Simulation summary

[r2SCAN+U] Mn3Tl2F8 (C2/m): nearest neighbours (Mn–F) = 2.10 Å, nearest neighbours (Tl–F) = 2.62 Å
[r²SCAN] Sr2CuP2O8 (C2/m): elastic constant (C44) = 15.2 GPa, elastic constant (C55) = 32.5 GPa, elastic constant (C66) = 23.8 GPa, elastic constant (C15) = 0.1 GPa, elastic constant (C25) = 6.5 GPa, elastic constant (C35) = -5.7 GPa
[r²SCAN] IrCuSrO6 (C2): bulk modulus = 87 GPa
[r2SCAN+rVV10] EuCsS2 (R-3m): net moment = 1.50 μB per atom
[r2SCAN+rVV10] PuCuBaTe3 (Cmcm): electron density of states mass = 6.7 m_e, effective density of conduction states at 300 K = 4.4e+20 per cm³, distance to the next conduction band of its spin = 0.00 eV, hole mass = 0.77 m_e, hole density of states mass = 1.4 m_e, effective density of valence states at 300 K = 4e+19 per cm³
[r2SCAN+rVV10] NpSe2Cl2 (C2/m): elastic constant (C11) = 39.0 GPa, elastic constant (C12) = 19.9 GPa, elastic constant (C13) = 8.3 GPa, elastic constant (C22) = 46.9 GPa, elastic constant (C23) = 11.8 GPa, elastic constant (C33) = 25.5 GPa
[r²SCAN] GaAg5 (C2/m): unscreened plasma energy of free electrons = 7.72 eV, least unscreened plasma energy over polarisations = 7.56 eV, plasmonic quality −ε1/ε2 at 633 nm = 1.9, sunlight absorbed by an opaque piece = 17 %, daylight through a 10 nm film = 36 %, width of hyperbolic range = 0.00 eV
[r2SCAN+U] CoFe2P3O12 (R-3c): electrons per atom (filled shells, Co 3d) = 6.8, band centre from the valence band top (filled shells, Co 3d) = -4.98 eV, electrons per atom (filled shells, Fe 3d) = 5.6, band centre from the valence band top (filled shells, Fe 3d) = -5.52 eV, electrons per atom (filled shells, P 3p) = 1.0, band centre from the valence band top (filled shells, P 3p) = -5.14 eV
[r²SCAN] Ag4HfSc5 (P4/mmm): mean Bader charge (Sc) = 1.45 e, mean Bader charge (Hf) = -1.12 e, mean Bader charge (Ag) = -1.54 e
[r2SCAN+U] titanium(II) oxide (Cm): plasma frequency = 1.88 eV, rms Fermi velocity = 3.82 ×10⁵ m/s, resistivity times mean free path = 54.9 ×10⁻¹⁶ Ω m², lowest plasma frequency = 0.69 eV, highest plasma frequency = 2.93 eV, resistivity times mean free path along best axis = 23.4 ×10⁻¹⁶ Ω m²
[r²SCAN] Li4NaF6 (Cmcm): energy of formation = -2.77 eV per atom
[r²SCAN] AuRhHf2 (P4/mmm): interband ε2 (3 eV) = 6.5, interband ε2 (5 eV) = 11
[HSE06] KO2 (C2/c): calculated least direct gap = 2.82 eV
[r²SCAN] CuPt6Mg5 (Immm): shear modulus = 63.0 GPa, Young's modulus = 166 GPa, Poisson ratio = 0.31, density = 12.4 g/cm³, hydrostatic bulk modulus = 147 GPa, universal anisotropy index = 1.3
[r²SCAN] NaInPb (P4/nmm): volume = 30.1 Å³ per atom
[r²SCAN] Ga2Rh4CoFe (P4/mmm): mean Bader charge (Fe) = 0.76 e, mean Bader charge (Co) = 0.43 e, mean Bader charge (Rh) = -0.60 e, mean Bader charge (Ga) = 0.60 e
[HSE06] EuCaNCl (R3m): calculated least direct gap = 1.41 eV
[r²SCAN] BaY2Ga6 (P6/mmm): colour CIELAB (L*) = 70, colour CIELAB (a*) = 6, colour CIELAB (b*) = 0.00, colour CIELAB (C*) = 6
[r²SCAN] YCs3F6 (I4/mmm): distance to the next valence band = 0.00 eV
[r²SCAN] Zn4Au3CuCa2 (P-4m2): interband ε2 (3 eV) = 4.8, interband ε2 (5 eV) = 5.3
[r2SCAN+rVV10] In2SiS3 (P-1): field gradient Vzz (Si) = 2.44 ×10²¹ V/m², field gradient's asymmetry (Si) = 0.97
[r²SCAN] LaRhSn (Pnma): wavelength (dip in reflectance) = 580 nm, reflectance (dip in reflectance) = 43 %
[r2SCAN+rVV10] N2H8ReF6 (P-3m1): nearest neighbours (N–H) = 1.02 Å, nearest neighbours (Re–F) = 1.96 Å
[r²SCAN] ZnAuAg2 (I4/mmm): electrons per atom (filled shells, Ag 4d) = 9.9, band centre from the Fermi level (filled shells, Ag 4d) = -4.87 eV, electrons per atom (filled shells, Au 5d) = 9.8, band centre from the Fermi level (filled shells, Au 5d) = -4.86 eV, electrons per atom (filled shells, Zn 3d) = 10, band centre from the Fermi level (filled shells, Zn 3d) = -7.86 eV
[r²SCAN] Ba5O14P3 (P63/m): bulk over shear modulus = 2.55, longitudinal sound speed = 4.74 km/s, transverse sound speed = 2.40 km/s, mean sound speed = 2.69 km/s, Debye temperature = 319 K, minimum lattice thermal conductivity = 0.84 W/(m K)
[r²SCAN] In3RuSc2 (P63/mmc): interband ε2 (3 eV) = 10, interband ε2 (5 eV) = 10
[r²SCAN] TlPd2S3 (P-3m1): distance to the next valence band = 0.36 eV
[r2SCAN+rVV10] Pb2Cu3O14N2Se2 (Cmc21): gap slope with pressure = -3.4 meV/GPa, calculated gap slope with log volume = 0.15 eV, calculated least direct gap slope with log volume = -0.09 eV, log moment slope with log volume = 0.02, hydrostatic bulk modulus = 44.7 GPa
[r2SCAN shifted to the HSE06 gap with spin–orbit coupling] SnU3Rb4S12 (Im-3m): direct absorption at 589 nm = 33 per μm, efficiency of an ideal solar cell 0.5 μm thick by direct absorption = 22.5 %
[r²SCAN] AlNaAsH (P63mc): electron density of states mass = 1.2 m_e, effective density of conduction states at 300 K = 3.1e+19 per cm³, distance to the next conduction band = 0.25 eV, hole mass = 0.77 m_e, hole density of states mass = 3.5 m_e, effective density of valence states at 300 K = 1.7e+20 per cm³
[r²SCAN] TaYON2 (Pnma): electron density of states mass = 0.73 m_e, effective density of conduction states at 300 K = 1.6e+19 per cm³, distance to the next conduction band = 0.00 eV, hole mass = 0.40 m_e, hole density of states mass = 1.2 m_e, effective density of valence states at 300 K = 3.4e+19 per cm³
[r²SCAN] Pt4B (P4/nmm): unscreened plasma energy of free electrons = 6.35 eV, least unscreened plasma energy over polarisations = 3.77 eV, plasmonic quality −ε1/ε2 at 633 nm = 0.60, sunlight absorbed by an opaque piece = 29 %, daylight through a 10 nm film = 23 %, width of hyperbolic range = 0.00 eV